{"compound": "surface reaction Al(CH3)3(ads) + MoO2I2(ads) → Al(CH3)3I(ads) + MoO2I(ads) on Mo(111)", "method": "harmonic transition-state theory on r²SCAN+rVV10//rev-vdW-DF2", "remark": "the same calculation in rev-vdW-DF2 missed its lab check on barriers; a pose with a barely broken bond is lower; the barrier may be far too high, as the path may not begin at the reactant's lowest pose; only an estimate, as no saddle converged; further bonds break past the saddle", "log₁₀(k_−1/s⁻¹), reverse step, per site with θ = 1 for each reacting adsorbate, T = 300 °C": 0.7}